{"compound": "orthorhombic Sr2BiAlSe5", "space_group": "#36", "system": "at 300 K", "method": "r2SCAN+rVV10", "lattice component of thermal conductivity (κl) [W m-1 K-1]": 1.3, "isotopically pure κph [W m-1 K-1]": 1.3, "lattice contribution to the thermal conductivity with 100 nm grains [W m-1 K-1]": 1.0, "lattice component of thermal diffusivity [mm²/s]": 0.90, "isochoric volumetric heat capacity [MJ/(m³ K)]": 1.45, "mode-heat-capacity-weighted average anharmonic linewidth as a percentage of frequency": 2.0}
{"compound": "tetragonal MgGa2SiAs4", "space_group": "#121", "system": "hole carriers", "method": "r2SCAN + spin-orbit coupling", "maximum S²σ/τ at 300 K [×10¹⁰ W/(m K² s)]": 9.7, "maximum S²σ/τ at 600 K [×10¹⁰ W/(m K² s)]": 35, "maximum S²σ/τ at 900 K [×10¹⁰ W/(m K² s)]": 64}
{"compound": "triclinic PdB2S4O16", "space_group": "#2", "method": "r2SCAN and r2SCAN+rVV10", "high-frequency dielectric constant": 2.69, "ionic dielectric constant": 1.88, "index of refraction (n)": 1.64, "n_max − n_min": 0.178, "below-gap reflectance": 0.059, "electronic polarisability [Å³ per formula unit]": 24.1}
{"compound": "alpha-aluminium oxyhydroxide", "method": "r2SCAN", "avg. on-site spring constant k of Al [N/m]": 344, "avg. on-site spring constant k of O [N/m]": 362, "avg. on-site spring constant k of H [N/m]": 228}